DFT results

1. Ti3C (titanium carbide) [Immm], (100)-oriented surface, 9.1 Å thick layer: HSE06 electronic density of states near the Fermi level (within about 0.2 eV) 0.357 states/eV per atom
2. intermetallic Sr3CaZn2, (110) slab, t ≈ 8 Å, outermost Ca atoms replaced with Ba: PBEsol electronic density of states near the Fermi level (within about 0.2 eV) 1.026 states/eV per atom
3. intermetallic IrCo2Pt [R-3m]: r²SCAN electronic density of states near the Fermi level (within about 0.2 eV) 1.013 states/eV per atom, Fermi-surface average of v_F 3.627 10⁵ m/s, spin polarization around the Fermi energy -60.92 %, maximum spin magnetic moment on a single atom 2.108 Bohr magnetons
4. Ti3Ru2Pt [P4/mmm], (101) surface, 11.7 Å film: HSE06 electronic density of states near the Fermi level (within about 0.2 eV) 0.534 states/eV per atom
5. intermetallic Co3Pt4Cu [P4/mmm]: r2SCAN+rVV10 electronic density of states near the Fermi level (within about 0.2 eV) 0.689 states/eV per atom, spin polarization around the Fermi energy -54.66 %, maximum spin magnetic moment on a single atom 2.203 Bohr magnetons
6. intermetallic Zr2TiGa2 [P4/mbm], (100)-oriented surface, 7.0 Å thick layer: BEEF-vdW electronic density of states near the Fermi level (within about 0.2 eV) 0.880 states/eV per atom, spin polarization around the Fermi energy 5.76 %, maximum spin magnetic moment on a single atom 0.968 Bohr magnetons
7. intermetallic RhPt3 [Pm-3m]: r2SCAN+SOC electronic density of states near the Fermi level (within about 0.2 eV) 1.565 states/eV per atom, Fermi-surface average of v_F 3.247 10⁵ m/s
8. intermetallic MgY2Sc [P4mm], (110)-oriented surface, 14.9 Å thick layer: LDA electronic density of states near the Fermi level (within about 0.2 eV) 1.721 states/eV per atom
9. Hf1 S1 Te1 [P2_1/m]: r2SCAN+rVV10 electronic density of states near the Fermi level (within about 0.2 eV) 0.050 states/eV per atom
10. intermetallic AuAg4Al [Cmmm], (010)-oriented surface, 12.5 Å thick layer: r²SCAN electronic density of states near the Fermi level (within about 0.2 eV) 0.299 states/eV per atom
11. Ti3GaO (titanium gallium oxide) [Cmcm]: SG4 electronic density of states near the Fermi level (within about 0.2 eV) 0.678 states/eV per atom
12. intermetallic MgIr2Zn6 [R-3m]: r2SCAN+SOC electronic density of states near the Fermi level (within about 0.2 eV) 0.275 states/eV per atom
13. UVC2 [Pnma], (100) surface, 8.3 Å film: r²SCAN (remark: doubtful: the cell isn't fully relaxed) electronic density of states near the Fermi level (within about 0.2 eV) 0.648 states/eV per atom, spin polarization around the Fermi energy 39.82 %, maximum spin magnetic moment on a single atom 1.724 Bohr magnetons
14. intermetallic IrRh3 [Pm-3m], (111)-oriented surface, 10.9 Å thick layer: HSE12s electronic density of states near the Fermi level (within about 0.2 eV) 0.968 states/eV per atom
15. intermetallic YAgCu [I4mm], (110)-oriented surface, 12.5 Å thick layer: LDA (VWN) electronic density of states near the Fermi level (within about 0.2 eV) 0.591 states/eV per atom
16. ScAlGe [I4/mmm], (001) surface, 13.7 Å film: WC electronic density of states near the Fermi level (within about 0.2 eV) 0.473 states/eV per atom